(0001) face of 4H-SiC with one hydrogen atom bonded to every surface silicon atom, etch step (*C)3Si• + CCl4(g) → (*C)3SiCl + CCl3(g) (the dangling bond taking Cl from CCl4), in-plane cell area of 0.98 nm²; HSE06-D3(BJ)//r2SCAN+rVV10 with a ωB97M-V cluster correction (remark: not checked against measurements; on the hexagonally stacked one of this polytype's two terraces); ΔE_rxn with reactants and products at infinite separation -2.15 eV; E(adsorbed products) − E(separated reactants) -2.50 eV; energy required to desorb the volatile reaction product 0.35 eV
CH3CH2I(a) → CH3CHI(a) + H(a) on the Ru(0001) surface with a preadsorbed iodine density of 4.9 atoms/nm², A = 1.02 nm²; r2SCAN+rVV10//rev-vdW-DF2 (remark: not checked against measurements); energy of reaction with all species adsorbed separately 0.35 eV
the reaction Cu(acac)* → Cu(CH3C(O)CHC(CH2)O)* + H* on Al/Cu-terminated θ-CuAl2(101), acac: acetylacetonate; r2SCAN+rVV10//rev-vdW-DF2 (remark: this method puts whole depositions too far uphill); energy of reaction with all species adsorbed separately 0.29 eV
bare MgO(100), etch step CCl4(g) → CCl3 (on 2 Mg) + Cl (on 2 Mg), where the CCl3 is held only through its Cl, with no bond from its C to the surface (CCl4 breaking its C-Cl bond), 1.41 nm² cell; rev-vdW-DF2//r2SCAN+rVV10 (remark: not checked against measurements; a far lower form of the product probably exists); E_rxn (product minus isolated reactants) 1.09 eV
fragmentation of adsorbed Al(C2H5)3Cl into Al(C2H5)2Cl and C2H5 adspecies on Al-terminated Ni2Al3(10-11); r2SCAN+rVV10//rev-vdW-DF2 (remark: this method puts whole depositions too far uphill); energy of reaction with all species adsorbed separately -0.68 eV
La2Hf2O7 glass, reaction Hf-O + HF → Hf-F + H-O of one molecule with one Hf-O bond, minimum over the sampled bonds of this type; r2SCAN on r2SCAN+rVV10 geometries (remark: the same calculation in r2SCAN+rVV10 missed its lab check on reaction energies; a learned potential made the glass; the search is unsure in glasses with a metal; may be too high, as the bonds picked for it gave no value; the attacked bond doesn't fully break); product-state energy with the free molecule plus empty glass as the zero of energy (negative = more stable) -1.47 eV
ScF3(100) at its fivefold site, ligand transfer F* + AlCl(CH3)2 → CH3* + AlFCl(CH3), which hands CH3 to a top Sc atom (originally bonded to 5 F; already with 2 CH3 in place of as many F), cell area 1.62 nm²; ωB97M-V//r2SCAN+rVV10 (remark: not checked against measurements; other bonds change too; the product has a lower form); ΔE (separated reactants → separated products) 1.37 eV; reaction energy of the product desorption step 1.15 eV
H2O* + O* → 2 OH* on the Al/Ru-terminated RuAl(110) surface; optB88-vdW//rev-vdW-DF2 (remark: not checked against measurements); energy of reaction with all species adsorbed separately -0.34 eV
reaction NH3* + F* → NH2* + HF* on the Rh(100) surface; optB88-vdW//rev-vdW-DF2 (remark: not checked against measurements); energy of reaction with all species adsorbed separately 0.33 eV
hydroxylated HfO2 (monoclinic) (-111), 2.3 terminal + 2.3 bridging OH/nm^2, reaction O-H* + O-Hf(OtBu)3* → (O)2Hf(OtBu)2* + tBuOH (later ligand exchange; following O-H* + Hf(OtBu)4 → O-Hf(OtBu)3* + tBuOH; the grafted Hf is bonded to two O of the surface), surface supercell of 1.31 nm²; rev-vdW-DF2//r2SCAN+rVV10 (remark: not checked against measurements; may be largely strain); ΔE_rxn (adsorbed products, before desorption) 1.22 eV
formation of Ta(HI)NI2* from Ta(NH)I3* on the N-terminated (10-11) facet of ε-phase TaN; optB88-vdW//rev-vdW-DF2 (remark: this method puts whole depositions too far uphill; a pose with a barely broken bond is lower); energy of reaction with all species adsorbed separately 0.61 eV
reaction cyclo[C(CH3)(NCH3)N(CH3)SiH]* → SiHC(CH3)(NCH3)2* on Ni/Si-terminated NiSi(010) (axes b < a < c); r2SCAN+rVV10//rev-vdW-DF2 (remark: not checked against measurements); energy of reaction with all species adsorbed separately -0.20 eV